Computed values

At the r²SCAN level, PdO [Fm3̄m] shows a rigidity modulus of 51 GPa and an elastic modulus of 139 GPa.
At the r²SCAN level, LiBa₂HgPSF₂ [P222₁] shows a rigidity modulus of 25 GPa and an elastic modulus of 65 GPa.
At the r2SCAN+rVV10 level, Ac₂GaN₃ [Pnma] shows a rigidity modulus of 66 GPa and an elastic modulus of 167 GPa.
According to r²SCAN, SnF₂ [Pbcn] has a rigidity modulus of 9 GPa and an elastic modulus of 24 GPa. Measurements on SnF2 (monoclinic, C2/c) find a shear modulus of 12.06 GPa (single crystal, 293 K, Hill average of single-crystal constants, ultrasonic pulse).
At the r²SCAN level, pyrite-type PtAs₂ shows a rigidity modulus of 99.3 GPa and an elastic modulus of 245 GPa.
According to r²SCAN, Cs4Li4Cu2Ga2Se5S3 [P2] has a rigidity modulus of 17 GPa and an elastic modulus of 42 GPa.
According to r²SCAN, Sr₄In [P2₁/c] has a rigidity modulus of 9 GPa and an elastic modulus of 23 GPa.
At the r²SCAN level, Y₃Pd₆Al₂ [Im3̄m] shows a rigidity modulus of 49 GPa and an elastic modulus of 128 GPa.